PBE+D3(BJ) run on SnZrS2Se2 in P3m1 finished: Voigt–Reuss–Hill shear modulus = 21.54 GPa, Young's modulus (Voigt–Reuss–Hill average) = 53.74 GPa, elastic stiffness coefficient c11 = 117.8 GPa, elastic stiffness coefficient c12 = 28.40 GPa, elastic stiffness coefficient c13 = 10.75 GPa
MACE-MPA-0 (machine-learned potential) run on CoCu in P-6m2 finished: Voigt–Reuss–Hill shear modulus = 59.21 GPa, Young's modulus (Voigt–Reuss–Hill average) = 158.4 GPa, elastic stiffness coefficient c11 = 278.4 GPa, elastic stiffness coefficient c12 = 175.1 GPa, elastic stiffness coefficient c13 = 74.31 GPa, elastic stiffness coefficient c33 = 273.1 GPa
LDA run on α-Sn in Fd-3m finished: Voigt–Reuss–Hill shear modulus = 23.54 GPa, Young's modulus (Voigt–Reuss–Hill average) = 60.22 GPa, elastic stiffness coefficient c11 = 67.20 GPa, elastic stiffness coefficient c12 = 34.63 GPa, elastic stiffness coefficient c44 = 30.13 GPa, Poisson's ratio (Hill) = 0.279; vs measured: C11 = 69 GPa (cubic, single crystal), C12 = 29.3 GPa (semiconducting form), C44 = 36.2 GPa (gray tin); Sn (I41/amd): Young's modulus = 45 GPa (293 K); Sn (tetragonal, I41/amd): Poisson's ratio = 0.33 (298 K); Sn (β (tetragonal), I41/amd): shear modulus = 20.6 GPa
PET-MAD-S 1.6+D3(BJ) (machine-learned potential) run on In2SeS in P-6m2 finished: Voigt–Reuss–Hill shear modulus = 16.12 GPa, Young's modulus (Voigt–Reuss–Hill average) = 41.22 GPa, elastic stiffness coefficient c11 = 73.16 GPa, elastic stiffness coefficient c12 = 26.15 GPa, elastic stiffness coefficient c13 = 12.89 GPa, elastic stiffness coefficient c33 = 42.73 GPa
SevenNet-l3i5 (machine-learned potential) run on NaCl-type SnSe finished: Voigt–Reuss–Hill shear modulus = 21.36 GPa, Young's modulus (Voigt–Reuss–Hill average) = 55.79 GPa, elastic stiffness coefficient c11 = 109.8 GPa, elastic stiffness coefficient c12 = 17.07 GPa, elastic stiffness coefficient c44 = 11.96 GPa, Poisson's ratio (Hill) = 0.306; vs measured: SnSe (α, Pnma): shear modulus = 16 GPa, Young's modulus = 39 GPa, Poisson's ratio = 0.22
PBE+D3(BJ) run on AuGaBr4 in C2/m finished: Voigt–Reuss–Hill shear modulus = 7.40 GPa, Young's modulus (Voigt–Reuss–Hill average) = 18.82 GPa, Poisson's ratio (Hill) = 0.273
PBEsol run on SnSi3 in P-4m2 finished: Voigt–Reuss–Hill shear modulus = 46.47 GPa, Young's modulus (Voigt–Reuss–Hill average) = 115.7 GPa, elastic stiffness coefficient c11 = 144.6 GPa, elastic stiffness coefficient c12 = 29.62 GPa, elastic stiffness coefficient c13 = 52.54 GPa, elastic stiffness coefficient c33 = 122.5 GPa
SevenNet-l3i5 (machine-learned potential) run on PdNi6In5 in Imm2 finished: Voigt–Reuss–Hill shear modulus = 36.91 GPa, Young's modulus (Voigt–Reuss–Hill average) = 99.93 GPa